Simulation summary

We ran DD-PBE0 on r²SCAN+rVV10 geometries on Ge-doped rutile TiO₂ (1 Ge replacing Ti in 8 formula units) ((101) film clamped to the lattice of SnO2, space group P1) (remark: not checked against measurements) and found that its calculated energy gap is 3.53 eV. When the reaction O-H* + Ru(tmm)(CO)3 → O-Ru(CO)3(tmm·H)* (Ru(tmm)(CO)3 = tricarbonyl(trimethylenemethane)ruthenium) at a full inhibitor layer of acetic acid (bound by AcOH + OH* → C2H3O2* + H2O; 3.8 per nm²), less one molecule per cell, on disordered RuO₂ layer on Ru(0001), with 3.8 OH per nm² (a model of ruthenium's native oxide) (1.57 nm² cell) is calculated with r²SCAN+rVV10 (remark: not checked against measurements; one patch of a glass that a learned potential made; other bonds change too; the reference layer relaxed to a lower form), the apparent activation energy relative to the separated reactants is 0.49 eV, the ΔE‡ (from the adsorbed state) is 1.32 eV, the increase in TS energy caused by the inhibitor, relative to the uninhibited surface, each at its best site is 0.58 eV and the reaction energy from the separated reactants to the adsorbed products is -0.24 eV. When rock salt AlN with Er on 41.7% of the cation sites (stress-free, one quasi-random Al28Er20N48 cell) is calculated with r²SCAN+rVV10, the ECN(Al) is 4.5, the average bond length of Al is 2.011 Å, the ECN(Er) is 5.6, the average bond length of Er is 2.327 Å, the ECN(N) is 4.3 and the average bond length of N is 2.095 Å. When the reaction O-H* + HfCp(OMe)3 → O-Hf(C5H5)(OMe)2* + MeOH (HfCp(OMe)3 = (cyclopentadienyl)trimethoxohafnium) at a full inhibitor layer of bis(dimethylamino)dimethylsilane (bound by SiMe2(NMe2)2 + H* → SiC4H12N* + C2H7N; 1.7 per nm²), less one molecule per cell, on amorphous HfO₂ film surface with an areal OH density of 6.7/nm² (1.19 nm² cell) is calculated with HSE06-D3(BJ)//r²SCAN+rVV10 (remark: not checked against measurements; one patch of a glass that a learned potential made), the apparent activation energy relative to the separated reactants is -1.60 eV, the ΔE‡ (from the adsorbed state) is 0.41 eV, the increase in TS energy caused by the inhibitor, relative to the uninhibited surface, each at its best site is 0.34 eV, the reaction energy from the separated reactants to the adsorbed products is -1.63 eV and the ΔE_rxn (separated reactants → separated products) is -1.64 eV. We ran rev-vdW-DF2//r²SCAN+rVV10 on W(NtBu)2(NMe2)2 adsorbed on hydroxylated hexagonal La2O3(0001), with 10.0 OH per nm² (coverage 0.83 per nm², intact) (remark: not checked against measurements; one of several forms of this termination; the surface is metastable, as it has a lower form; a bond of the surface opens) and found that its adsorption energy E_ads (negative = exothermic) is -1.07 eV. We ran PBEsol on the band of the Si-B stretch of BH2 bonded to Ge and Si (mixed with the skeletal bend at Ge bonded to B and two Si; motion of the slab's own bonds; one mode per cell) at the reacting site after the step BH3(g) → BH2* + H* (at the two atoms of one dimer (bare Si and bare Ge)) on Si (001) (2×1 phase, H-capped elsewhere) (2.4 nm² cell) (remark: the product may have lower forms) and found that its average interatomic distance in the bonds that stretch is 2.069 Å. When gaseous MeSO3H (name: methanesulfonic acid) is calculated with PBE0-D3(BJ)//ωB97X-D3(BJ) (remark: not checked against measurements), the adiabatic electron affinity for forming the anion as weakly bound fragments is -0.01 eV and the vertical photodetachment energy of the anion (loosely associated fragments) is 3.81 eV. We ran r²SCAN with semicore states on an O atom (bonded to 1 In and 3 Zn at 1.96 to 2.18 Å) in non-crystalline In-Zn oxide of metal composition In:Zn = 1:2 (defect-free, quenched sample 1) (remark: such values missed their lab check; a learned potential made the glass) and found that its ¹⁷O QCC (C_Q) is 1.73 MHz. When Sn substituting for Al at the Σ5 (310)[001] symmetric tilt grain boundary in CsCl-type RuAl (one solute atom per 0.84 nm²) is calculated with r2SCAN (remark: not checked against measurements), the minimum segregation energy over all sites, relative to a substitutional site in bulk RuAl (negative if bound) is -0.05 eV. When the gas-phase reaction Si(NMe2)2(OH)2 → Si(NMe2)(OH)2 + NMe2 is calculated with a collision-limit estimate on CCSD(T)//PBE0-D3(BJ) (remark: not checked against measurements), the log10(k∞,max/s⁻¹) at 200 °C is -26.7, the log10(k∞,max/s⁻¹) at 300 °C is -18.5 and the log10(k∞,max/s⁻¹) at 400 °C is -12.8. When AlH(CH₂CHCH₂) on Al/Ni-terminated NiAl(110) is calculated with optB88-vdW//rev-vdW-DF2 (remark: the same calculation in rev-vdW-DF2 missed its lab check), the E_form (ref. Al(s), CH₄(g), H₂(g)) is 2.02 eV. We ran ωB97M-V//ωB97X-D3(BJ) on the gas-phase dissociation Mg(OEt)2⁻ → Mg(OEt)⁻ + OEt (remark: not checked against measurements; a structure keeps a stray imaginary mode) and found that its 0 K dissociation energy is 3.03 eV.